DFT results

NbSiC<sub>2</sub> (No. 186); r2SCAN meta-GGA; density of states within about 0.4 eV of the Fermi energy 0.387 states/eV per atom
Pt<sub>6</sub>Ta<sub>5</sub>Ti (No. 10), P = 12 GPa; GGA-PBEsol; density of states within about 0.4 eV of the Fermi energy 0.600 states/eV per atom
Co<sub>4</sub>V<sub>3</sub>TiSi<sub>4</sub> (No. 6); GGA-PBEsol; density of states within about 0.4 eV of the Fermi energy 0.757 states/eV per atom
WTa<sub>5</sub>N<sub>6</sub> (No. 25); GGA-PBEsol; density of states within about 0.4 eV of the Fermi energy 0.201 states/eV per atom
Ta<sub>3</sub>WSSe<sub>7</sub> (No. 156); rev-vdW-DF2; density of states within about 0.4 eV of the Fermi energy 0.522 states/eV per atom
ordered Si<sub>3.5</sub>Ge<sub>1.5</sub>C<sub>2</sub> (No. 160), P = 3 GPa; rev-vdW-DF2; density of states within about 0.4 eV of the Fermi energy 0.237 states/eV per atom
CrMo<sub>2</sub>Ta<sub>3</sub>N<sub>6</sub> (No. 12), biaxial ε<sub>∥</sub> = -1.5%, (001) plane; GGA-PBEsol; density of states within about 0.4 eV of the Fermi energy 0.376 states/eV per atom
SnAg<sub>2</sub>Li (No. 221); r2SCAN meta-GGA (remark: doubtful); density of states within about 0.4 eV of the Fermi energy 0.203 states/eV per atom; energy relative to the ordered Fm-3m structure 76.07 meV per atom